DFT results

CaZrO₂Se (No. 123) was studied in MACE-MPA-0 (machine-learned potential) (remark: without LO-TO splitting), where its maximum zone-center phonon frequency (no LO-TO splitting) equals 423 cm-1.
Na₂CoSnO₄ (No. 12) (-1% biaxial strain in the (001) plane) was studied in DFT-r2SCAN, where its me* equals 0.63 m_0.
A sheet of WS2 (+0.5% uniaxial strain in its plane, at right angles to a shortest lattice vector) was studied in GFN1-xTB (tight binding), where its ΔE vs. the undeformed cell equals 0.258 meV atom⁻¹ and its in-plane uniaxial stress (+ tensile, − compressive) equals 0.551 N/m.
orthorhombic Ca2Si (Pnma) was studied in HSE06@PBE, where its computed energy gap equals 0.68 eV. When it is measured, the band gap is 0.9 eV (298 K).
Mo₃SnS₈ (No. 187) was studied in rev-vdW-DF2, where its mean density of states in a window of roughly ±0.4 eV centred on EF equals 0.109 states/eV per atom.
hcp Rh (P63/mmc) (at 3 GPa) was studied in PET-OMat-S (machine-learned potential) (remark: without LO-TO splitting), where its maximum zone-center phonon frequency (no LO-TO splitting) equals 243 cm-1.
Within PET-OMat-S (machine-learned potential), HgMnAl₄Se₈ (No. 216) (remark: not the ground state; without LO-TO splitting) is found to have a maximum zone-center phonon frequency (no LO-TO splitting) of 346 cm-1.
CaCuO2 (P4/mmm) was studied in DFT-PBEsol, where its elastic stiffness c13 equals 34.29 GPa, its elastic stiffness c33 equals 192.6 GPa, its elastic stiffness c44 equals 39.17 GPa, its Poisson's ratio (Voigt–Reuss–Hill average) equals 0.276, its longitudinal wave velocity of the polycrystalline aggregate equals 6.873 km s⁻¹ and its transverse acoustic velocity vT in polycrystalline form equals 3.823 km s⁻¹.
SnHfO4 (Cmmm) was studied in DFT-r2SCAN (remark: doubtful: it includes the strain energy of another functional's geometry), where its formation enthalpy equals -2.92 eV/atom.
GaAlNP (No. 156) was studied in PET-OMat-S (machine-learned potential) (remark: without LO-TO splitting), where its maximum zone-center phonon frequency (no LO-TO splitting) equals 523 cm-1.
Within DFT-r2SCAN, ordered Sn₀.₅Ge₀.₅O₂ (No. 30) (+1.5% biaxial strain in the (001) plane) is found to have a ΔE vs. the undeformed cell of 5.521 meV atom⁻¹ and a half-trace of the in-plane stress tensor (compression negative) of 5.931 GPa.
Within PET-OMat-S (machine-learned potential), TaWMo2Si8 (Pmmm) (+1.5% biaxial strain in the (100) plane, other dimensions held) is found to have a ΔE vs. the undeformed cell of 8.924 meV atom⁻¹ and a half-trace of the in-plane stress tensor (compression negative) of 6.678 GPa.
ordered In₀.₇₅Ga₀.₂₅Te₀.₅Se₀.₅ (No. 156) was studied in B3LYP (remark: doubtful: the step to a band edge, which was taken from another method's bands, may not hold here), where its computed minimum direct energy gap equals 0.954 eV.
ordered AlP₀.₅As₀.₅ (No. 31) was studied in DFT-PBEsol, where its density equals 3.066 g/cm³, its average nearest-neighbour interatomic distance equals 2.391 angstrom, its cell length a equals 3.934 angstrom, its b equals 6.814 angstrom, its lattice parameter c equals 6.458 angstrom and its average nearest-neighbor distance at the 4-coordinate Al site equals 2.414 angstrom.
Within DFT-PBEsol, SnPN₃ (No. 38) is found to have a density of 4.626 g/cm³, an average nearest-neighbour interatomic distance of 1.724 angstrom, a cell length a of 3.002 angstrom, a b of 5.478 angstrom, a lattice parameter c of 8.370 angstrom and an average nearest-neighbor distance at the 5-coordinate Sn site of 2.072 angstrom.
Within DFT-PBEsol, InScO3 (C2/m) (on the lattice of InGaO3) is found to have a me* of 0.43 m_0.